| Compound | Case | Method | Remark | Result |
|---|---|---|---|---|
| amorphous SiO2 with 4.1 F per nm² | reaction F* + HfCl4 → Cl* + HfFCl3, 1.45 nm² cell, gas at 10 Pa | transition-state theory on HSE06-D3(BJ)//r2SCAN+rVV10 | r2SCAN+rVV10 missed its lab check on sticking probabilities; an unconfirmed saddle; one patch of a glass that a learned potential made; the slab has a lower form; with estimated vibrations | log10 of the net rate per site in s⁻¹, ignoring competing reactions (150 °C) -4.9; log10 of the net rate per site in s⁻¹, ignoring competing reactions (250 °C) -4.0; log10 of the net rate per site in s⁻¹, ignoring competing reactions (350 °C) -3.4; log10 of the net rate per site in s⁻¹, ignoring competing reactions (450 °C) -2.9 |
| AlN(0001), with NH2 on three in four of the top Al atoms and NH3 on the rest, carrying the product of N-H* + Ru(EtCp)2 → N-Ru(EtCp)* + EtCpH | reaction Ru(EtCp)* + H2 → RuH* + EtCpH, 1.00 nm² cell, gas at 10 Pa | transition-state theory on HSE06-D3(BJ)//r2SCAN+rVV10 | not checked against measurements; a higher saddle may lie on the way; the polar slab has an unscreened field; the precursor's own reaction is doubtful; the reference surface relaxed to a lower form | Arrhenius activation energy of the reaction from the adsorbed state (250 °C) 1.58 eV; log10 of the rate constant of the reaction from the adsorbed state in s⁻¹ (250 °C) -5.4; log10 of the reverse rate constant in s⁻¹ (250 °C) 8.6; log10 of the forward rate per site in s⁻¹, ignoring the reverse reaction (250 °C) -12.6 |
| a-InGaZnO$_4$ model prepared by cooling at 270 K/ps | O atom (neighbours Ga at 1.83 Å (which has 4 O), Ga at 1.93 Å (5 O), Zn at 1.95 Å (4 O)), melt-quench model no. 4, without defects, 1 eV smearing, energy calibration from the experimental ZnO peak position | LAK with a full core hole on r2SCAN geometries | not checked against measurements; a learned potential made the glass | peak cross-section of the O K-edge absorption (the only peak) 1.28 Mb |
| gaseous In(tBu)3 | name: tris(tert-butyl)indium | ωB97M-V//ωB97X-D3(BJ) | - | C 2p share of the orbital emptied by vertical ionization 61 %; H 1s share of the orbital emptied by vertical ionization 17 %; In 5p share of the orbital emptied by vertical ionization 15 %; root-mean-square radius of the orbital emptied by vertical ionization 2.5 Å |